crystal	case	theory	remark	result
non-polar Pbcn phase of Hf0.5Zr0.5O2 with 12.5% of the cations replaced by Ti	clamped to the polar phase's (111) plane at +2% biaxial strain, in its own lowest orientation, one quasi-random Hf14Zr14Ti4O64 cell	HSE06 on r²SCAN+rVV10 geometries	not checked against measurements	theoretical energy band gap (counting any defect levels) 5.00 eV
C2H5 adsorbed on Rh(100)	-	rev-vdW-DF2	this method missed its lab check	energy of formation from CH4(g) and H2(g) 0.83 eV
amorphous In-Ga-Zn oxide (In:Ga:Zn = 2:1:2)	O atom (bonded to 3 In and 1 Zn; 3.92 Å from the defect) at an O vacancy (charge 0; the missing O was bonded to 2 Ga and 1 Zn; nearest metals Ga at 1.3 Å, Zn at 1.9 Å, Ga at 2.7 Å, Zn at 2.8 Å and In at 3.4 Å)	HSE06 on r²SCAN geometries	such values missed their lab check; a learned potential made the glass; includes a lasting rearrangement of the glass	¹⁷O quadrupolar coupling constant C_Q -2.16 MHz
H2O adsorbed on Al/Rh-terminated RhAl(110) precovered with 6.9 Al(CH3) per nm²	1.01 nm² cell	rev-vdW-DF2	-	net atoms-in-molecules (AIM) charge of the adsorbate -0.01 e; adsorbate-induced work function change -0.20 eV; highest harmonic wavenumber of the adsorbate 3763 1/cm